CrCaO3 (Pnma, #62) was studied in DFT (r2SCAN), where its volumetric mass density equals 4.45 g cm⁻³, its energy relative to competing phases equals 33 meV atom⁻¹ and its energy of cohesion equals 5.50 eV per atom.